Calculated properties

monoclinic PPt₃Y (Pm, monoclinic), neutral vacancy on the Pt sublattice (12-fold site), 30-atom cell
functional: r2SCAN+SOC
D(E) averaged from about 0.4 eV below to about 0.4 eV above EF: 0.479 states/eV per atom

triclinic AlIn₃Se₁₀ (P1, triclinic)
functional: PET-MAD-S 1.6+D3(BJ) (machine-learned potential)
V/N: 27.0 Å^3/atom

orthorhombic CClLa₂N₃ (Cmmm, orthorhombic), Te-for-Cl substitution, 1 in 4
functional: N12
remark: doubtful
total spin magnetic moment of the cell: 0.346 μ_B
largest on-site spin moment: 0.083 μ_B

orthorhombic CuGa₃Pd₄Y₂ (C222, orthorhombic)
functional: DFT-HSE06
D(E) averaged from about 0.4 eV below to about 0.4 eV above EF: 0.400 states/eV per atom